When a F-for-S substitution (F<sub>S</sub>) in molybdenite (MoS<sub>2</sub>) [P6<sub>3</sub>/mmc] (2H polytype, at the measured lattice, charge -1, atom: Mo with 5 S at 2.34 to 2.40 Å and 1 F at 2.88 Å, 2.9 Å from the defect) is calculated with r2SCAN ΔSCF (remark: such values missed their lab check, which had only other elements), the E<sub>B</sub>(Mo 3d) − E<sub>B</sub>(Mo 3d, perfect crystal) is -1.33 eV, the initial-state contribution to the Mo 3d core-level shift relative to the perfect crystal is -1.17 eV and the screening contribution to the Mo 3d binding-energy shift with respect to the pristine crystal is -0.16 eV.